[r2SCAN] ThRu4P12 (thorium ruthenium phosphide) (Im-3): P 3p orbital occupancy per atom = 3.3, barycentre of the filled part of the P 3p band referenced to the valence band edge E_v = -4.73 eV
[r²SCAN+rVV10] NaH2ICl8 (C2/m): H 1s orbital occupancy per atom = 0.4, barycentre of the filled part of the H 1s band referenced to the valence band edge E_v = -4.93 eV, I 5p orbital occupancy per atom = 3.3, Cl 3p orbital occupancy per atom = 5.4, barycentre of the filled part of the Cl 3p band referenced to the valence band edge E_v = -1.56 eV
[r²SCAN+U] MnCuO3F (C2/m): F 2p orbital occupancy per atom = 5.6, occupied F 2p band center relative to the Fermi level = -3.97 eV
[r2SCAN] BeAs2 (P21/c): As 4s orbital occupancy per atom = 1.4, barycentre of the filled part of the As 4s band referenced to the valence band edge E_v = -10.97 eV, As 4p orbital occupancy per atom = 3.3, barycentre of the filled part of the As 4p band referenced to the valence band edge E_v = -3.20 eV
[r2SCAN] Ac2MgHfO6 (actinium magnesium hafnium oxide) (P2_1/c): Ac 6d orbital occupancy per atom = 1.1, barycentre of the filled part of the Ac 6d band referenced to the valence band edge E_v = -2.19 eV, Ac 5f orbital occupancy per atom = 0.4, barycentre of the filled part of the Ac 5f band referenced to the valence band edge E_v = -1.67 eV, Hf 5d orbital occupancy per atom = 1.7, barycentre of the filled part of the Hf 5d band referenced to the valence band edge E_v = -2.61 eV
[r2SCAN] La6Ir3Se (lanthanum iridium selenide) (P2_1/m): La 5d orbital occupancy per atom = 2.1, occupied La 5d band center relative to the Fermi level = -2.38 eV, La 4f orbital occupancy per atom = 0.2, occupied La 4f band center relative to the Fermi level = -2.41 eV, Ir 5d orbital occupancy per atom = 8.0, occupied Ir 5d band center relative to the Fermi level = -2.78 eV
[r²SCAN+U] CaMnIn4O8 (R3m): Mn 3d orbital occupancy per atom = 5.2, occupied Mn 3d band center relative to the Fermi level = -2.49 eV, In 5s orbital occupancy per atom = 0.6, occupied In 5s band center relative to the Fermi level = -6.20 eV, In 5p orbital occupancy per atom = 0.7, occupied In 5p band center relative to the Fermi level = -4.49 eV
[r2SCAN] V5Ga5Al2 (C2/m): V 3d orbital occupancy per atom = 4.0, occupied V 3d band center relative to the Fermi level = -1.72 eV, Ga 4s orbital occupancy per atom = 1.1, occupied Ga 4s band center relative to the Fermi level = -7.04 eV, Ga 4p orbital occupancy per atom = 2.3, occupied Ga 4p band center relative to the Fermi level = -4.03 eV